DFT results

## Au₃Pd₄V [Fmmm, orthorhombic], ε_biax = -2% in the (001) plane
r²SCAN results
net magnetic moment μ: 0.00 μB per atom

## MgRu₄Ti₃ [R-3m, rhombohedral], using the MgTi₃Fe₄ cell parameters
r²SCAN results
near-Fermi-level density of states (DOS, window half-width ≈ 0.2 eV): 0.643 states/eV per atom
arithmetic mean of the Voigt and Reuss shear moduli: 93.57 GPa
E_Hill: 245.4 GPa
c11: 341.7 GPa
c12: 153.7 GPa
c13: 164.3 GPa

## AuSi2 [I4/mmm]
SevenNet-0 (machine-learned potential) results
remark: doubtful: it relaxed to a cell whose proportions differ from the given one's by over 8%
volume: 16.9 Å³ per atom

## PbNb6S16 [Amm2]
r²SCAN+SOC results
near-Fermi-level density of states (DOS, window half-width ≈ 0.4 eV): 0.296 states/eV per atom

## Hg₂PbSe₂Te [P3m1, trigonal]
SCAN+rVV10 results
volume: 26.2 Å³ per atom

## Ni5In2Sn [I4/mmm]
PET-OMat-S (machine-learned potential) results
c44: 79.93 GPa
νH: 0.390

## CuHfLa₃Se₇ [P6₃, hexagonal]
PBEsol results
remark: doubtful: it relaxed to a cell whose proportions differ from the given one's by over 8%
electron band mass: 1.06 m_e

## cubic O₃PbZr
PBEsol results
onset energy of strong light absorption (abs. coeff. 10/μm): 3.140 eV
reflectivity at 589 nm: 24.09 %
refractive index at a wavelength of 589 nm: 2.928
Im(ñ) at 589 nm: 0.000
refractive index at a wavelength of 193 nm: 2.199
Im(ñ) at 193 nm: 2.172
experiment: O3PbZr (Pbam): refractive index 2.18 (at 589 nm, middle principal value)

## C₄MoSiTi₂ [P3m1, trigonal]
TPSS results
near-Fermi-level density of states (DOS, window half-width ≈ 0.2 eV): 0.281 states/eV per atom

## tetragonal O₃SnSr [I4/mcm, tetragonal], at 3 gigapascals
HSE06 results
volume strain εV: -1.769 %

## Ag₂AuBa₃Mg₆Pt₃ [Fmm2, orthorhombic], ε_biax = -1.5% in the (010) plane
PBEsol results
volume: 23.3 Å³ per atom

## Al₄Ni₃Ru [P4/mmm, tetragonal]
HSE06 results
near-Fermi-level density of states (DOS, window half-width ≈ 0.2 eV): 0.275 states/eV per atom
arithmetic mean of the Voigt and Reuss shear moduli: 101.3 GPa
E_Hill: 257.3 GPa
c11: 285.6 GPa
c12: 129.4 GPa
c13: 141.9 GPa

## O₈P₂PbZr [C2/m, monoclinic], using the BaZrP₂O₈ cell parameters
HSE06 results
mean nearest-neighbour distance: 1.672 angstrom
mean Pb-site bond distance (CN = 6): 2.791 angstrom

## BrClIn₂O₂ [Pmm2, orthorhombic]
rev-vdW-DF2 results
formation energy: -1.49 eV atom⁻¹

## CGa₂V₆ [I4/mmm, tetragonal]
r²SCAN results
formation energy: -0.34 eV atom⁻¹

## Co₄In₃Sn₃ [P2/c, monoclinic]
PBEsol results
volume: 17.1 Å³ per atom

## Cu₃LaO₄ [Pm-3n, cubic]
mBEEF results
near-Fermi-level density of states (DOS, window half-width ≈ 0.4 eV): 0.407 states/eV per atom

## Br₂GeSeSr₄ [P2/m, monoclinic], using the Sr₄GeSeI₂ cell parameters
r²SCAN results
onset energy of strong light absorption (abs. coeff. 10/μm): 1.671 eV
reflectivity at 589 nm: 24.11 %
refractive index at a wavelength of 589 nm: 2.607
Im(ñ) at 589 nm: 0.856
refractive index at a wavelength of 193 nm: 1.789
Im(ñ) at 193 nm: 0.976

## RbCuGe2 [P42/mmc]
PBEsol results
remark: doubtful: it relaxed to a cell whose proportions differ from the given one's by over 8%
formation energy: 0.54 eV atom⁻¹

## Mo2RhPt [Cmmm]
LDA results
calculated band-gap energy: 0.00 eV

## CdCo₆Mn₅ [Cmmm, orthorhombic]
PBEsol results
net magnetic moment μ: 1.60 μB per atom

## NbW2S2Se4 [P3m1]
BEEF-vdW results
volume: 22.3 Å³ per atom

## Al₃In₂NP₄ [R3m, rhombohedral]
HSE06 results
formation energy: -0.42 eV atom⁻¹

## β-Mn₂O₇V₂ [C2/m, monoclinic], ε_biax = -0.8% in the (001) plane
GAM results
remark: without LO-TO splitting
maximum zone-center phonon frequency (no LO-TO splitting): 844 cm^-1